formula & symmetry & system & functional & remark & calculated energy gap [eV] \\
\hline
AlBN2 & Cmm2, no. 35 & - & LDA & - & 2.29 \\
TiMo3S4Se4 & Pmm2, no. 25 & (010) in-plane biaxial strain of +1% & GFN1-xTB (tight binding) & doubtful: it relaxed to a cell whose proportions differ from the given one's by over 8% & 0.00 \\
CrNbTe4 & P2/m & on the lattice of CrVTe4 & LDA & - & 0.00 \\
GaB5P3As3 & P3m1 & +1.5% uniaxial strain along [0001] & r²SCAN & - & 0.00 \\